Calculated properties

PET-OMat-S (machine-learned potential) predicts that CsZnP (P6_3/mmc) has an average volume per atom of 29 Å³/atom.